Computed values

1. trigonal V6O in P-31m: hybrid DFT (HSE06) formation enthalpy -0.46 eV/atom
2. orthorhombic ZrCoNi in Cmcm, fixed TaCoNi cell: DFT-LDA mean density of states in a window of roughly ±0.2 eV centred on EF 0.794 states/eV per atom
3. C4H4GaI3N2 in P-1: r2SCAN+D3(BJ) (remark: doubtful) harmonic mean of the directional hole effective masses 2.147 m0
4. orthorhombic Ni3Cd in Pmm2: DFT (r2SCAN) (remark: doubtful) orbital magnetic moment of the most magnetic element 0.050 μ_B
5. tetragonal La2TiZnAs2O2 in P-4m2, under uniaxial strain of -0.75% in the [100] direction: PET-MAD-S 1.6 (machine-learned potential) atomic volume 19.1 Å^3/atom
6. monoclinic Ga2Al6N4Sb3As in Cm, under uniaxial strain of +1.5% in the [010] direction: DFT (r2SCAN) lattice parameter a 12.91 Å, lattice parameter b 8.346 Å, unit-cell edge length c 6.255 Å, theoretical density 4.483 g/cm^3, average nearest-neighbor distance ⟨dNN⟩ 2.147 Å, minimum first-shell distance around Sb 2.701 Å
7. orthorhombic CFN in Imm2: AFQMC atomisation energy per atom 4.487 eV/atom
8. hexagonal TaWMo2Co12 in P-6m2: EAM (force field) atomic volume 12.2 Å^3/atom
9. MgHf4Co5 in P4/mmm: optB88-vdW calculated bandgap 0.00 eV
10. trigonal Ag8CuIn3 in P3m1: DFT (r2SCAN) formation enthalpy 0.08 eV/atom
11. monoclinic Ti4Co2LiIn4 in P2/m: BEEF-vdW formation enthalpy -0.20 eV/atom
12. rhombohedral V6NO in R-3: DFT (PBEsol) calculated bandgap 0.00 eV